Calculated properties

Q: What does PBEsol give for Al$_{3}$IrCa$_{3}$Si$_{2}$(10$\bar{1}$0) surface [P$\bar{6}$2m] (thickness t = 11.8 Å)?
A: The work function is 2.97 eV.